Computed values

B1 N1 (space group No. 42) by HSE06+BSE → refractive index at λ = 589 nm from the Bethe–Salpeter equation 2.139 [experiment: B1 N1 (phase not stated): refractive index 2.117 (at 589 nm, cation coordination 4, mean if anisotropic)]